* Mg_2 on clean GaAs(110), unreacted with the surface: r2SCAN+rVV10 (remark: this method missed its lab check) heaped or upright minus flat-lying energy difference 0.84 eV
* a 4-atom Re cluster on bare TiC(100), unreacted with the surface: r2SCAN+rVV10 (remark: this method missed its lab check) heaped or upright minus flat-lying energy difference 3.11 eV
* adsorbed niobium cluster of 4 atoms on clean monoclinic HfO2(-111), unreacted with the surface: r2SCAN+rVV10 (remark: this method missed its lab check) heaped or upright minus flat-lying energy difference 0.41 eV
* a 4-atom Sb cluster on bare RuAl(110), unreacted with the surface: RPBE (remark: the same calculation in r2SCAN+rVV10 missed its lab check) heaped or upright minus flat-lying energy difference 2.12 eV
* Mg3 supported on trimethylsilylated α-cristobalite SiO2(101) with OSiMe3 and OH surface densities of 2.4 and 2.4 nm⁻², respectively, unreacted with the surface: rev-vdW-DF2 (remark: the same calculation in r2SCAN+rVV10 missed its lab check; may include a change of the surface itself; an atom lies within the surface; the flat form isn't level) heaped or upright minus flat-lying energy difference -0.19 eV
* adsorbed niobium cluster of 4 atoms on clean α-Al2O3(0001), unreacted with the surface: PBEsol (remark: the same calculation in r2SCAN+rVV10 missed its lab check; the flat form isn't level) heaped or upright minus flat-lying energy difference 0.86 eV
* Zn_4/ML-MoSe2 (ML = monolayer), unreacted with the surface: r2SCAN+rVV10 (remark: this method missed its lab check) heaped or upright minus flat-lying energy difference -0.13 eV
* Nb_4 on clean ZrN(100), unreacted with the surface: PBEsol (remark: the same calculation in r2SCAN+rVV10 missed its lab check) heaped or upright minus flat-lying energy difference 3.27 eV
* Au_4 on clean RuO2(110), unreacted with the surface: r2SCAN+rVV10 (remark: this method missed its lab check; the slab's magnetism may be an artefact) heaped or upright minus flat-lying energy difference 0.35 eV
* palladium cluster containing 5 atoms, supported on rhodium(111), unreacted with the surface: PBEsol (remark: the same calculation in r2SCAN+rVV10 missed its lab check) heaped or upright minus flat-lying energy difference 1.06 eV
* cluster of 6 Al atoms on a single layer of 1T-HfS2, unreacted with the surface: r2SCAN+rVV10 (remark: this method missed its lab check; a larger cell may hold a lower, longer shape) heaped or upright minus flat-lying energy difference -0.06 eV
* 5-atom Bi cluster adsorbed on Si(111) whose top Si atoms each carry one CH3, unreacted with the surface: rev-vdW-DF2 (remark: the same calculation in r2SCAN+rVV10 missed its lab check) heaped or upright minus flat-lying energy difference -0.83 eV
* a 5-atom Sn cluster on monolayer 1T-SnS2, unreacted with the surface: PBEsol (remark: the same calculation in r2SCAN+rVV10 missed its lab check) heaped or upright minus flat-lying energy difference 0.13 eV
* Sb_5 on Ru(0001)-(2×2)-O (0.25 ML, hcp sites), unreacted with the surface: r2SCAN+rVV10 (remark: this method missed its lab check; the slab's magnetism may be an artefact) heaped or upright minus flat-lying energy difference 1.98 eV